First-principles data

Within r2SCAN meta-GGA, TlF (Fm-3m) is found to have a hole mass (harmonic mean over directions) of 0.467 m_e.
Within DFT (PBEsol), Mg2TlAlCl8 (Cmmm) is found to have a formation energy of -1.50 eV per atom.
Within MACE-MPA-0 (machine-learned potential), hexagonal Mn<sub>2</sub>TaB<sub>6</sub> (P6/mmm) is found to have a volume of 8.1 Å³ per atom.
Within DFT-LDA, a 2D form of SnO is found to have a mean electron effective mass of 0.53 electron masses.
hexagonal SnKP (P6<sub>3</sub>mc) was studied in LDA+SOC, where its mean electron effective mass equals 0.13 electron masses.
rhombohedral ZnCuSe<sub>2</sub> (R3m) was studied in DFT-LDA, where its density of states within about 0.2 eV of the Fermi level equals 0.490 states/eV per atom and its mean Fermi velocity equals 4.488 10⁵ m/s.
Within r2SCAN meta-GGA, TiVC2 (R-3m) (+2% biaxial strain in the (11-20) plane) is found to have a calculated band gap of 0.00 eV.
21R-SiC (+1.5% uniaxial deformation along [1-100], cell otherwise fixed) was studied in DFT (PBEsol), where its hole mass (harmonic mean over directions) equals 0.567 m_e, its energy relative to the unstrained cell equals 3.475 meV/atom and its uniaxial stress, positive in tension equals 7.193 GPa. In experiments on unstrained SiC (phase not stated), the hole mass is 1 m_e (mean value).